r²SCAN with HSE06 band edges gives the Ca$_{Ba}$ defect in BaCa$_2$Si$_3$O$_9$ (space group P$\bar{1}$) (at the allowed chemical potentials that minimize its formation energy) a formation energy with the Fermi level at midgap of 0.33 eV.